1. CsSn7Se12S2 (P-3, No. 147): r2SCAN+rVV10 bulk modulus 16 GPa
2. TiVAl2 (I4/mmm, No. 139): GGA-PBEsol bulk modulus 136 GPa